compound; symmetry; system; functional; remark; quadrupole coupling eQVzz/h of ⁹¹Zr [MHz]
baddeleyite (zirconium(IV) oxide); -; Cl-on-O substitution complexed with a Nb-on-Zr substitution, charge -1, spin 1/2, on the O site with 3 Zr at a mean 2.09 Å, about C1 symmetry, nucleus: Zr with 7 O at 2.06 to 2.30 Å, 3.4 Å from the atom with the most spin; r2SCAN on HSE06 geometries; "not checked against measurements; the sign means little, as η is near 1"; -22.7
hafnium zirconate (HfZrO4); Pc, #7; W-on-Hf substitution complexed with an Y-on-Hf substitution, polar orthorhombic phase, Hf and Zr in alternate (001) planes, charge 0, spin 1/2, about C1 symmetry, nucleus: Zr with 7 O at 2.03 to 2.27 Å, 3.49 Å from the atom with the most spin; PBEsol on HSE06 geometries; not checked against measurements; 23.3